Computed values

We ran r2SCAN on an O atom (bonded to 1 Ga and 2 Zn; 2.36 Å from the defect) at interstitial H (charge +1; as a hydroxyl; nearest metals Zn at 2.6 Å, In at 2.6 Å, In at 2.7 Å, Zn at 2.9 Å and Zn at 3.1 Å) in a-InGaZnO4 at a low density of 5.24 g/cm³ (remark: not checked against measurements; a learned potential made the glass; without the cell's charged background, about 0.2 eV higher per unit of positive charge; with the core hole its sign may differ) and found that its initial-state chemical shift of the O 1s binding energy from its mean in the defect-free film is 0.33 eV and its O 1s binding energy shift without final-state effects, relative to the same atom in the absence of the defect is 0.29 eV.

We ran PBEsol ΔSCF on r2SCAN+rVV10 geometries on a Cl atom (bonded to Si of the surface) of reacted MoOCl4 (split into Cl3MoO (on Ni and Si) and Cl (on Si)) on clean (010)-oriented NiSi surface (Pnma convention, b shorter than a and c) (coverage 0.89 per nm²) (remark: its lab check passed, but had no case like this; the thin slab distorts; the surface is metastable, as it has a lower form; other products may be lower) and found that its Cl 2p3/2 binding energy (referenced to the Fermi level, calibrated to one measured line) is 198.44 eV.

We ran r2SCAN ΔSCF on r2SCAN+rVV10 geometries on a surface F atom (bonded to 2 Hf, and to Hf of the adsorbate; 0.7 Å below the adsorbate-free surface's top heavy atom) beside intact adsorbed HfCl4 on fluorinated monoclinic HfO2(-111), with 18.3 F per nm² (coverage 0.76 per nm²) (remark: its lab check passed, but had no case like this; the surface is metastable, as it has a lower form; partly dissociated, with a bond stretched by over 18%; a bond of the surface opens) and found that its fluorine 1s ionisation energy referred to the adsorbate-free surface's vacuum level after calibration against a single measured line is 692.67 eV.

When SiH2/Si(100)-(2×1)-Cl (one Cl bonded to each dimer atom) (coverage 0.85 per nm², intact) is calculated with r2SCAN+rVV10 (remark: at best metastable, as a reacted form is lower in r2SCAN+rVV10), the distortion energy of the surface on adsorption is 0.30 eV, the ΔE_def of the adsorbate is 0.08 eV, the interaction term of the adsorption energy, with adsorbate and surface in their deformed geometries is -1.38 eV, the dispersion component of the adsorption energy from the nonlocal correlation functional is -0.24 eV, the ΔE_ZPE on adsorption is 0.13 eV and the highest harmonic vibrational frequency of the adsorbate is 2150 1/cm.

We ran PBEsol ΔSCF on r2SCAN+rVV10 geometries on a surface Ru atom (bonded to H and 9 Ru, and to C of the adsorbate; level with the adsorbate-free surface's top heavy atom; one of 2 alike) beside reacted SiMe3F (split into C2H6FSi (on Ru) and CH3 (on Ru)) on pristine ruthenium (0001) substrate (coverage 0.99 per nm²) (remark: its lab check passed, but had no case like this; other products may be lower) and found that its Ru 3d5/2 binding energy (referenced to the Fermi level, calibrated to one measured line) is 279.80 eV and its Ru 3d5/2 binding energy shift relative to the substrate peak is -0.19 eV.

We ran HSE06 on a vacancy–Si defect pair (V(C)–Si(C)) in 4H-silicon carbide (4H polytype, charge +1, spin 1/2, on the quasi-cubic site of C and the quasi-cubic site of C, about C1 symmetry, nucleus: Si with 2 C at 1.89 Å and 2 Si at 2.20 to 2.56 Å, 3.2 Å from the atom with the most spin) and found that its Voronoi atomic spin population ρ is 0.108 electrons, its PAW-sphere s spin population of the atom is 0.021 electrons, its site-projected net spin of p character (PAW sphere) is 0.028 electrons and its integrated d spin density inside the atomic PAW sphere is 0.014 electrons.

When polar orthorhombic Hf0.5Zr0.5O2 (space group 29) with cation-site Mg at 3.12% and compensating O vacancies on 1.56% of the O sublattice ((001) film at 0% biaxial strain, one quasi-random Zr16Hf15MgO63 cell, single domain, axis 1 the long one and 3 along the polarization as counted from fluorite) is calculated with r2SCAN+rVV10 (remark: not checked against measurements), the piezoelectric modulus d33,f of a laterally clamped film along the surface normal is -3.43 pm/V.

When substitutional Na on the Al site (Na(Al)) in zinc-blende aluminum arsenide (F-43m, no. 216) is calculated with r2SCAN with HSE06 band edges + a polaron self-interaction correction (remark: such peaks were too low in GaN), the luminescence band maximum for radiative capture of an electron by the defect with charge -1 is 0.50 eV.

We ran ωB97M-V//ωB97X-D3(BJ) on gaseous CF3CF=CHF (name: (Z)-1,2,3,3,3-pentafluoropropene) (remark: not checked against measurements; the ion is twisted about the double bond; the ion is at best metastable) and found that its vertical electron detachment energy of the anion is 1.52 eV.

When SiH2Cl2* dissociation into SiH2Cl* and Cl* on Si-terminated C54 TiSi2(111) with 8.8 Si adatoms per nm² (1.36 nm² cell) is calculated with harmonic transition-state theory on RPBE//rev-vdW-DF2, the log10 of the reverse rate constant in s⁻¹ at 300 °C, per site at unit coverages is 0.3 and the log10 of the reactive sticking coefficient at 300 °C is -14.4.

When the gas-phase EI fragmentation GeCl2(NH3) + e⁻ → [GeCl(NH3)]⁺ + Cl + 2e⁻ is calculated with B2GP-PLYP-D3(BJ)//ωB97X-D3(BJ) (remark: not checked against measurements), the thermochemical threshold at 0 K is 10.38 eV.

When a H–vacancy defect pair (H(i)–V(Si)) in zinc-blende Si0.5Ge0.5 (an ordered alloy, in its lowest form at each charge) is calculated with HSE06 (remark: the spin is unsure; not checked against measurements), the relaxation volume in charge state -1 with the Fermi level at the valence band maximum is -6.5 Å3, the Ω_rel for q = -1 with E_F at the conduction-band minimum is -3.7 Å3, the biaxial strain coefficient of the formation energy ((001) plane, tensile strain positive) in charge state -1, Fermi energy at the valence-band maximum is 44 meV/%, the lowest slope of formation energy vs. tensile strain among defect orientations, uniaxial stress along [110], charge -1, Fermi level at the valence band maximum is -5 meV/% and the upper limit over orientations of the formation energy vs. tensile strain slope, uniaxial stress along [110], charge -1, Fermi energy at the valence band edge is 48 meV/%.